Computed values

We ran rev-vdW-DF2 + harmonic transition-state theory on diffusion of subsurface F toward the Ni/Si-terminated NiSi(111) surface (with b < a < c, 5.2 F/nm² adsorbed layer (4 per cell), its most weakly bound atom going from the lowest-energy site at depths up to 2.15 Å to the lowest-energy site on the surface, the rest of the layer staying on the surface) (remark: not checked against measurements; metastable, as a structure with another adatom moved lies lower; a whole plane shifted sideways, so it may depend on the slab's size; the saddle leads to a state with another adatom moved) and found that its base-10 logarithm of the rate constant in s⁻¹ at 200 °C is 10.8, its base-10 logarithm of the rate constant in s⁻¹ at 300 °C is 11.1 and its base-10 logarithm of the rate constant in s⁻¹ at 400 °C is 11.4.